Crystal  System  Method  Mean Cd–N_ring bond distance [angstrom]  Mean Cd–O(aqua) distance [angstrom]  H-bond count with outer waters (solute as donor)  Number of HOH···solute hydrogen bonds from the outer waters
[Cd(C3H4N2)(H2O)5]²⁺ in aqueous solution  octahedral, singlet, ligand bound by 1 ring N, protonated at ring N; ligand, in any protonation state: pyrazole  B3LYP-D4/C-PCM with 12 explicit outer waters  2.301  2.372  11  5